ZrAlNb2C3 (Cm); PBEsol; bulk modulus B<sub>0</sub> 195 GPa
orthorhombic AgCuGa<sub>2</sub>Se<sub>4</sub> (#38); PET-MAD-S 1.6 (machine-learned potential); bulk modulus B<sub>0</sub> 60 GPa
Cs2Na2Mg3CdSb4 (Cm); SevenNet-0 (machine-learned potential); bulk modulus B<sub>0</sub> 17 GPa
Sr3As2 (Immm); LDA; bulk modulus B<sub>0</sub> 32 GPa
tetragonal Pd<sub>4</sub>NiAl<sub>5</sub> (#123); SevenNet-0 (machine-learned potential); bulk modulus B<sub>0</sub> 152 GPa
tetragonal ZrTi<sub>4</sub> (#87); PBEsol; bulk modulus B<sub>0</sub> 109 GPa
tetragonal CdHg<sub>2</sub>Zn<sub>2</sub>Te<sub>5</sub> (#119); PET-OMAD-S (machine-learned potential); bulk modulus B<sub>0</sub> 43 GPa
rhombohedral Ba<sub>8</sub>Pt<sub>3</sub>S (#166); PBEsol; bulk modulus B<sub>0</sub> 16 GPa